Simulation summary

* amorphous SiO2 with a methylated surface, used as a model of SiOCH, having 2.8 Si-CH3 and 1.4 OH per square nanometer, reaction O-H* + Ta(NMe2)5 → O-Ta(NMe2)4* + HNMe2 (Ta(NMe2)5 = pentakis(dimethylamido)tantalum) at a full inhibitor layer of (dimethylamino)trimethylsilane (bound by SiMe3(NMe2) + H* → SiC3H9* + C2H7N; 0.7 per nm²), 1.45 nm² slab cell, gas phase at 10 Pa: transition-state theory on HSE06-D3(BJ)//r²SCAN+rVV10 (remark: not checked against measurements; one patch of a glass that a learned potential made; the slab may have a lower form; with estimated vibrations) log10 of the site-normalized net reaction rate in s⁻¹ at 150 °C, with competing channels neglected -3.5, log10 of the site-normalized net reaction rate in s⁻¹ at 250 °C, with competing channels neglected -3.2, log10 of the site-normalized net reaction rate in s⁻¹ at 350 °C, with competing channels neglected -3.0
* the aqueous reaction H2SO4 + Sn(OH)2(CH3)(OSn(OH)2(CH3)) → Sn(OH)3(CH3) + Sn(OH)2(CH3)(OS(O)2(OH)), undissociated molecules at 1 mol/L in pure water, no explicit solvent: LC-ωPBE-D3(BJ)/SMD//B3LYP-D4 (remark: checked against only a few measurements) free-energy change ΔG from reactants to products at 25 °C -46.8 kJ mol⁻¹
* cleavage of the Ge–Si bond by HF in water for the Ge(SiH3)F2-SiH3 cluster model of SiGe, with 3 extra water molecules treated explicitly, 1 mol L⁻¹ etchant, direct pathway involving no adduct: PBE0-D3(BJ)/SMD//B3LYP-D4 (remark: this method missed its lab check) ΔG of the reactant complex vs. separated reactants (25 °C) 24.5 kJ mol⁻¹, transition-state free energy at 25 °C for germanium–fluorine bond formation, germanium–silicon bond cleavage and 3 hydrogen transfers, referenced to infinitely separated reactants 164.2 kJ mol⁻¹, relative free energy of the product complex (PC) at 25 °C, with the sum of the isolated reactants set to zero 10.2 kJ mol⁻¹
* pristine molybdenum (110) substrate, surface Mo atom (bonded to 10 Mo, and to Cl of the adsorbate; level with the adsorbate-free surface's top heavy atom; one of 5 alike) beside the adsorbed product of the step MoO2Cl* → MoO2* + Cl* (earlier: MoO2Cl2 dissociates at its bond to Cl), 0.89 nm⁻² coverage: PBEsol ΔSCF on r²SCAN+rVV10 geometries (remark: its lab check passed, but had no case like this; the product may have lower forms) EB(Mo 3d5/2) (EF = 0, calibrated to one experimental line) 227.73 eV, Mo 3d5/2 relative binding energy (substrate line set to zero) -0.17 eV
* amorphous InGaZnO4 quenched at 270 K/ps, O atom (bonded to 1 In and 2 Ga at 1.86 to 2.09 Å), defect-free, melt-quenched sample 3: r2SCAN (remark: such values missed their lab check; a learned potential made the glass) ¹⁷O QCC (C_Q) 5.64 MHz, electric field gradient asymmetry parameter 0.07
* gas-phase reaction NCl → N + Cl: PBE0-D3(BJ) (remark: not checked against measurements) bond dissociation energy at 298 K (as an enthalpy) 293.7 kJ mol⁻¹, reaction entropy change at 298 K, 1 bar 95 J/(mol K)
* wurtzite CoO(0001) with 5.7 bridging OH per nm² (a model of native cobalt oxide), H2O adsorbed on a full inhibitor layer of acetylacetone (enol) (bound by Hacac + OH* → C5H7O2* + H2O; 2.8 per nm²), 1.40 nm² supercell: transition-state theory on r²SCAN+rVV10 (remark: this method missed its lab check on layers' densities and losses; includes a rearrangement of the surface) Arrhenius desorption activation energy of the intact molecule at 250 °C 0.99 eV, log10 of the pre-exponential factor for molecular desorption in s⁻¹ at 250 °C 17.2, log10 of the first-order rate constant for molecular desorption in s⁻¹ at 150 °C 5.4, log10 of the first-order rate constant for molecular desorption in s⁻¹ at 250 °C 7.7, log10 of the first-order rate constant for molecular desorption in s⁻¹ at 350 °C 9.2, log10 of the first-order rate constant for molecular desorption in s⁻¹ at 450 °C 10.3
* gas-phase reaction Cu(guan) → Cu + guan, guan: N,N'-diisopropyl-2-dimethylamidoguanidinato: a collision-limit estimate on r²SCAN-D4//PBE0-D3(BJ) (remark: not checked against measurements) log₁₀ of the upper-bound high-pressure-limit rate coefficient in s⁻¹ at 200 °C -11.0, log₁₀ of the upper-bound high-pressure-limit rate coefficient in s⁻¹ at 300 °C -6.1, log₁₀ of the upper-bound high-pressure-limit rate coefficient in s⁻¹ at 400 °C -2.7